DFT results

otherwise H-passivated Si(001)-2×1 surface, reaction AsH2* + H* → AsH* + H2(g) (elimination from an adsorbed fragment; the group's H leaves with the other site's H, and its As atom bonds to that site) at the two atoms of one dimer (Si-AsH2 and Si-H), slab model with a 2.36 nm² lateral cell by transition-state theory on HSE06-D3(BJ)//r²SCAN+rVV10 with a CCSD(T) cluster correction (remark: not checked against measurements; a structure isn't fully relaxed) -> log10 of the rate constant of crossing the barrier in s⁻¹ (400 °C) -4.7, log10 of the rate constant of crossing the barrier in s⁻¹ (600 °C) -0.2, log10 of the rate constant of crossing the barrier in s⁻¹ (800 °C) 2.7, log10 of the rate constant of crossing the barrier in s⁻¹ (1000 °C) 4.6
low-cristobalite SiO₂(101) with 4.9 single silanol groups per square nanometre, reaction OH* + MeSO3H → O3SMe* + H2O (surface group's replacement), slab model with a 1.63 nm² lateral cell by transition-state theory on r²SCAN+rVV10 (remark: not checked against measurements) -> log10 of the rate constant of crossing the barrier in s⁻¹ (from the adsorbed state, 400 °C) 5.2
Si (001) (clean, 2x1, top 3 layers Ge), reaction Si2H6(g) → SiH3* + SiH3* (dissociative adsorption; the two halves go to the two atoms of one dimer) at whichever two nearby dimer atoms give the lowest path (bare Ge and bare Ge), slab model with a 2.36 nm² lateral cell by transition-state theory on r²SCAN+rVV10 (remark: this method missed its lab check on barriers) -> log10 of the rate constant of crossing the barrier in s⁻¹ (from the adsorbed state, 800 °C) 7.6, log10 of the rate constant of crossing the barrier in s⁻¹ (from the adsorbed state, 1000 °C) 8.3